Computed values

With HSE06 on r2SCAN geometries, we obtain for an O atom (neighbours Ga at 1.81 Å (which has 4 O), Zn at 1.86 Å (2 O), Zn at 1.96 Å (4 O); 5.73 Å from the defect) at an O vacancy holding one H (charge 0; as H on metal; the missing O was bonded to 1 Ga and 2 Zn; nearest metals Ga at 1.8 Å, Zn at 1.9 Å, Zn at 2.1 Å, Zn at 3.0 Å and Ga at 3.4 Å) in amorphous Ga-Zn oxide (Ga:Zn = 1:2) (remark: a learned potential made the glass; this form is never the stable one in HSE06) a net s spin on the atom (in its PAW sphere) of 0.005 electrons and a net p spin on the atom (in its PAW sphere) of 0.044 electrons.

With LDA on r2SCAN+rVV10 geometries, we obtain for a free-standing (001) film of 6 cation layers cut from polar orthorhombic (Pca21) Hf0.5Zr0.5O2 (polar axis c, Hf and Zr in alternate planes, 1×2 cell, with 2 × (OH⁻ added on the positive face and H⁺ added on the negative face), doped with 2 Gd for Hf and 1 O vacancy per 53 Å² cell, dopants in the outermost cation layer at the polarization's positive face) (remark: not checked against measurements; includes a lasting rearrangement of the host) a solution energy (taking up bixbyite Gd2O3 and giving off monoclinic HfO2) of -0.386 eV per Gd.

Calculations on a loss peak (mostly the scissor of NH2 bonded to Si) in the infrared difference spectrum (after less before, reacting groups only, field normal to the surface, 20 cm-1 line width) of the step N-H* + SiH3(NiPr2) → N-SiH3* + HNiPr2 on β-Si3N4(0001) covered with NH2 (6.0 nm⁻²) and NH (6.0 nm⁻²) (supercell cross-section 1.5 nm²) with r2SCAN+rVV10 (remark: such values missed their lab check in r2SCAN+rVV10; the product may have lower forms) yield a harmonic wavenumber of 1532 cm-1.

With r2SCAN+rVV10, we obtain for the reaction SiHCl(g) + H* → SiH2Cl* (insertion in a surface bond) at a surface Si atom on H-covered Si(001)-2×1 (2.36 nm² cell) a length of the new Si-Si bond in the product of 2.34 Å and a length of the new Si-H bond in the product of 1.48 Å.

With harmonic transition-state theory on RPBE//rev-vdW-DF2, we obtain for the formation of 2 H* from surface-bound H2 on the (0001) facet of Ru with C2H5 already adsorbed at an areal density of 5.9 nm⁻² (cell cross-section 1.02 nm^2) (remark: getting through the layer probably has a higher barrier; no saddle, as the path falls straight to the products) a log10 of the backward rate constant in s⁻¹ (300 °C, per site at unit coverages) of 4.6 and a log10 of the reaction probability per collision from the gas (300 °C, if the layer doesn't block it) of -2.8.

With r2SCAN with semicore states, we obtain for the 108 O atoms in am-Ga2O3 (no defects, quench #4) (remark: such values missed their lab check; a learned potential made the glass) a mean size of the quadrupole coupling C_Q of ¹⁷O (over all) of 5.20 MHz, a mean size of the quadrupole coupling C_Q of ¹⁷O (over the 97 bonded to 3 metals) of 5.45 MHz and a mean size of the quadrupole coupling C_Q of ¹⁷O (over the 9 bonded to 4 metals) of 2.59 MHz.

With HSE06 on r2SCAN+rVV10 geometries, we obtain for Al-for-Hf substitution at the (110)-plane 180° ferroelectric domain wall in o-phase (Pca2_1) Hf0.5Zr0.5O2 (with the tetragonal pattern reversed and the polar layers in register, cations ordered in planes that alternate along c, charge -1, defect at (0.5, 0.5, 0) of the non-polar parent's cell, one defect per 74 Å² of wall) (remark: not checked against measurements; uncorrected for its images' field, which can attract the wall) a binding energy to the wall (positive if they attract) of 0.125 eV and a size of its energy difference between the two domains of 0.001 eV.

With HSE06 on r2SCAN geometries, we obtain for an O atom (bonded to 4 Zn; 2.89 Å from the defect) at interstitial H (charge -1; as a hydroxyl; nearest metals Zn at 2.2 Å, Zn at 2.4 Å, Zn at 2.4 Å, Zn at 2.4 Å and Zn at 2.4 Å) in a-InZnO (In:Zn = 1:3) (remark: such values missed their lab check; a learned potential made the glass; it may ionize in a larger cell; metals trap two of the electrons, and in HSE06 such forms are almost never as stable as charge +1) a quadrupole coupling C_Q of ¹⁷O of 1.61 MHz.

With LAK on r2SCAN geometries, we obtain for an H atom (neighbours Ga at 1.69 Å (which has 4 O), Ga at 1.76 Å (5 O); nearest O at 2.45 and 2.46 Å) at interstitial H (charge -1; as H on metal; nearest metals Ga at 1.7 Å, Ga at 1.8 Å, Ga at 3.2 Å, Ga at 3.3 Å and Ga at 3.6 Å) in amorphous Ga-Zn oxide (Ga:Zn = 2:1) (remark: such values missed their lab check, which had only other elements; a learned potential made the glass; usually not the lowest form at this charge; includes a lasting rearrangement of the glass) a quadrupole coupling C_Q of ²H of 0.056 MHz and a field-gradient asymmetry η of 0.61.

With LAK + Boltzmann transport with a constant mean free path, we obtain for orthorhombic BaPdSb2 (space group Cmcm, orthorhombic) (relaxed using the r2SCAN functional, a the shortest axis and b the longest) (remark: the same calculation in r2SCAN missed its lab check; without dispersion, so weakly bound layers or chains may lie too far apart; so anisotropic that a polycrystal's value can lie far from the mean) an ordinary weak-field Hall coefficient at 295 K (negative if electron-like) (field along a) of -6.57 ×10⁻¹⁰ m³/C, an ordinary weak-field Hall coefficient at 295 K (negative if electron-like) (field along b) of 3.29 ×10⁻¹⁰ m³/C, an ordinary weak-field Hall coefficient at 295 K (negative if electron-like) (field along c) of 24.2 ×10⁻¹⁰ m³/C and an ordinary weak-field Hall coefficient at 295 K (negative if electron-like) (averaged over directions) of 6.97 ×10⁻¹⁰ m³/C.

With ωB97M-V//PBE0-D3(BJ), we obtain for the gas-phase reaction Al(NMe2) → Al + NMe2 (remark: not checked against measurements) a bond dissociation enthalpy at 298 K of 373.1 kJ/mol, a Gibbs energy of reaction at 298 K and 1 bar of 331 kJ/mol, a Gibbs energy of reaction at 500 K and 1 bar of 303 kJ/mol and a Gibbs energy of reaction at 700 K and 1 bar of 276 kJ/mol.

With optB88-vdW on rev-vdW-DF2 geometries, we obtain for an ordered monolayer of the thiol C11H24OS (R-SH → RS* + H*, R = 11-hydroxyundecyl, H* on a surface anion) on alpha-phase Al2O3 with a clean exposed (0001) plane (areal density 2.56 nm⁻², 1-molecule supercell) (remark: this kind of calculation missed its lab check; such changes were mostly too negative) a change in work function on coating (the step in the vacuum level, with no band bending) of 0.49 eV.

With optB86b-vdW on r2SCAN geometries, we obtain for Mo migration by the vacancy mechanism in TiN (space group Fm-3m) (on Ti's site, paired with a vacancy of Ti, rich limits set by the pure elements or spontaneous vacancies, ignoring other compounds) (remark: the same calculation in r2SCAN missed its lab check; diffusion in real samples may be far faster) an activation energy of diffusion with equilibrium vacancies (Ti-rich) of 6.65 eV and an activation energy of diffusion with equilibrium vacancies (N-rich) of 4.13 eV.

Calculations on *BHBr2 → *BHBr + *Br over W(110) with r2SCAN+rVV10//rev-vdW-DF2 (remark: the same calculation in rev-vdW-DF2 missed its lab check) yield an activation barrier from the adsorbed reactant of 0.05 eV and an energy of the transition state relative to the gas-phase reactant of -3.11 eV.

With r²SCAN, we obtain for a freestanding (110) thin film (t = 0.72 nm) of cubic Al3Sc (space group Pm-3m, cubic) (5 atomic planes, top and bottom surfaces terminated by aluminum) a density of states at the Fermi level of 0.595 states/(eV atom).

Calculations on the surface reaction Mo(NH)Cl2(ads) → Mo(HCl)NCl(ads) on Mo/N-terminated β-Mo2N(001) with harmonic transition-state theory on r2SCAN+rVV10//rev-vdW-DF2 (remark: the same calculation in rev-vdW-DF2 missed its lab check on barriers; only an estimate, as no saddle converged) yield a log10 of the forward rate constant in s⁻¹ (200 °C) of -8.7, a log10 of the forward rate constant in s⁻¹ (300 °C) of -4.8, a log10 of the forward rate constant in s⁻¹ (400 °C) of -2.1 and a log10 of the backward rate constant in s⁻¹ (300 °C) of 10.7.

With r2SCAN+rVV10 on rescaled rev-vdW-DF2 geometries, we obtain for Mg_Rh in Rh(100) (site depth 1.8 Å) (remark: the same calculation in rev-vdW-DF2 missed its lab check on pure metals) a substitution energy (Mg taken from solid Mg, Rh returned to solid Rh) of -0.83 eV and a segregation energy (from the like site 3.7 Å deep, negative if this site is favored) of -0.21 eV.

Calculations on an In atom (bonded to 5 O; 3.53 Å from the defect) at interstitial H (charge +1; as a hydroxyl; nearest metals In at 2.6 Å, In at 2.6 Å, Ga at 2.8 Å, Zn at 3.4 Å and In at 3.5 Å) in low-density a-InGaZnO4 (ρ = 4.75 g/cm³) with r²SCAN (remark: not checked against measurements; a learned potential made the glass; without the cell's charged background, about 0.2 eV higher per unit of positive charge; with the core hole its sign may differ) yield an initial-state In 1s binding-energy shift (relative to its element's mean in the defect-free film) of -0.10 eV and an initial-state In 1s binding-energy shift (relative to the same atom without the defect) of 0.00 eV.

With PBEsol on HSE06 geometries, we obtain for an O vacancy (charge -1; spin moment 1 μB; 2.7 Å into the amorphous SiO2 from the interface; nearest its centre are Si at 1.7 Å, Si at 1.7 Å and O at 2.6 Å) in a stack of Si3N4 capped with SiO2 (remark: atoms' shifts narrowly missed their lab check; one small model of the interface) an initial-state Si 2p binding-energy shift caused by the defect (mean over 2 atoms 1.7 Å from the defect's centre) of -2.10 eV, an initial-state O 1s binding-energy shift caused by the defect (one atom 2.6 Å from the defect's centre) of -1.18 eV, an initial-state O 1s binding-energy shift caused by the defect (one atom 2.8 Å from the defect's centre) of -1.30 eV, an initial-state O 1s binding-energy shift caused by the defect (one atom 2.9 Å from the defect's centre, the lower in value of 2 sorts there) of -1.38 eV, an initial-state O 1s binding-energy shift caused by the defect (mean over 2 atoms 2.9 Å from the defect's centre, the higher in value of 2 sorts there) of -1.28 eV and an initial-state O 1s binding-energy shift caused by the defect (one atom 3.1 Å from the defect's centre) of -1.44 eV.

With rev-vdW-DF2, we obtain for H on Se's site in free-standing monolayer 1T-SnSe2 a most stable charge with Fermi level in mid gap of 1 e.

Calculations on Mo((CH3)3CN)(N(CH3)2)2 adsorbed on Mo(321) with rev-vdW-DF2 (remark: this method missed its lab check) yield a formation energy (against Mo(s), CH4(g), NH3(g) and H2(g)) of 2.98 eV.

Calculations on CH3N(C)CH2_ads on cobalt (0001) with rev-vdW-DF2 yield a net Bader charge on the adsorbate of -0.58 e, a work function change on adsorption (one adsorbate per 0.85 nm²) of -0.98 eV and a highest harmonic wavenumber of the adsorbate of 3039 cm-1.

Calculations on Si-for-Hf substitution at the (100)-plane 180° ferroelectric domain wall in o-phase (Pca2_1) HfO2 (same tetragonal distortion in both domains, no polar-layer offset, q = 0, defect at nonpolar parent coordinates (0.5, 0, 0.5), 51 Å² of DW per defect) with PBEsol on r2SCAN+rVV10 geometries (remark: not checked against measurements; the wall slides freely from some places; the fixed cell favours places midway through a step) yield a binding energy to the wall (positive if they attract) of 1.069 eV.

Calculations on the reaction SiH4* → SiH3* + H* on Si-terminated C54-TiSi2(111) precovered with 17.6 Ti per nm² (1.36 nm² cell) with rev-vdW-DF2 (remark: not checked against measurements; an adsorbed state may be short-lived; it may split as it lands; the program warned about an electronic state) yield a reaction energy (each species adsorbed separately) of -2.53 eV.

Calculations on Co substituting for Si (Co_Si) in cubic RuSi (space group Pm-3m, cubic) with RPBE yield a local magnetic moment of the Co defect atom along the cell's of 1.70 μB.

With ωB97X-D3(BJ), we obtain for gaseous SeOCl2⁻ (doublet, anion of: dichlorooxoselenium) a Se-O distance of 1.620 Å, a Se-Cl distance (center to ligand) of 2.459 Å, a Cl-Se-Cl angle of 164 degrees and a Cl-Se-O angle of 98 degrees.

Calculations on the reaction MoH2Cp2(g) + 2/3 Si3H8(g) → MoSi2(s) + CpH(g) + 5/2 C2H2(g) + 19/6 H2(g) with CCSD(T) with measured sublimation enthalpies and rev-vdW-DF2's formation energy of the solid yield a reaction enthalpy at 298 K of 2.34 eV.

Calculations on the Cl_Ta defect 4.0 Å beneath the Al-terminated (110) surface of Al3Ta (Cl moves off-site on relaxation) with rev-vdW-DF2 (remark: this method missed its lab check on pure metals) yield a substitution energy (Cl taken from gaseous HCl minus ½ H2, Ta returned to solid Ta) of 2.47 eV.

Calculations on an N dangling bond (back-bonded to two Si) near the nitrided SiO2/Si(110) interface (0.3 Å into the amorphous SiO2 from interface 2, total charge +1, reaction: N-H + H in a bond of the channel → bare N + H2) with HSE (remark: one path at one site in one model; the atom ends bonded to another, not bare; a route with other bond changes is lower; not checked against measurements) yield a reverse barrier of 1.80 eV.

Calculations on the reaction cyclo[CH2CH2CH2CH2CH2CH2CH2CH]* → cyclo[CH2CH2CH2CH2CH2CH2CHCH]* + H* on Ir(211) with optB88-vdW//rev-vdW-DF2 (remark: the same calculation in rev-vdW-DF2 missed its lab check) yield an activation barrier from the adsorbed reactant of 0.38 eV.

Calculations on the etch step (*O)Si(OH)3 + H3PO4(g) → *OH + Si(OH)3(OPO(OH)2)(g) (H3PO4 breaking the last Si-O back bond; once the site has reacted with 2 H2O) on amorphous SiO2 with 4.1 OH per nm² (at the Si that starts bonded to O at 1.61, O at 1.61, O at 1.63 and O at 1.65 Å, whose 1.63 Å bond breaks, 1.45 nm² cell) with HSE06-D3(BJ)//r2SCAN+rVV10 (remark: one patch of a glass that a learned potential made; one site of one small amorphous model; the surface is metastable, as it has a lower form) yield a lowest unoccupied level of the slab (after the step, with any gaseous product gone, relative to vacuum) of -1.43 eV.

With PBE0-D3(BJ)//ωB97X-D3(BJ), we obtain for the removal of one oxygen atom from an isolated TeOF4 molecule to leave TeF4 (remark: not checked against measurements) a bond dissociation energy at 0 K of 1.65 eV.